- RbAu4Ga4 (I4/m, no. 87): r²SCAN absolute value of the nuclear quadrupole coupling constant of gallium 19.2 MHz, highest ν_NQR(Ga) 10.1 MHz
- BaBe2(BO3)2 (C2/c, no. 15): r²SCAN absolute value of the nuclear quadrupole coupling constant of beryllium 0.198 MHz, highest ν_NQR(Be) 0.106 MHz, EFG tensor eigenvalue V_zz for B 2.87 ×10²¹ V/m², asymmetry parameter η of the B EFG tensor 0.19, absolute value of the nuclear quadrupole coupling constant of boron 2.81 MHz, highest ν_NQR(B) 1.42 MHz
- ThIrAl (P-62m): r²SCAN absolute value of the nuclear quadrupole coupling constant of aluminum 7.37 MHz, highest ν_NQR(Al) 2.02 MHz
- KNa2RhH6 (P-3m1, no. 164): r²SCAN absolute value of the nuclear quadrupole coupling constant of hydrogen 0.070 MHz, highest ν_NQR(H) 0.056 MHz